* Cr2VO5 (I41/amd), 300 K: r²SCAN+U κph ∥ a 20 W/(m·K), phonon thermal conductivity along b 20 W/(m·K), lattice thermal conductivity along [001] 7.2 W/(m·K)